Computed values

Task: estimate the rev-vdW-DF2 result for BH2 adsorbed on Mo(110) with an O precoverage of 8.0 nm⁻² (lateral cell area: 1.12 nm²) (remark: this method missed its lab check on clean surfaces).
Answer: formation energy ΔE_f with respect to gaseous BH3 and H2 -1.79 eV and ΔΔE_ads vs. clean surface (positive = weaker binding) 0.67 eV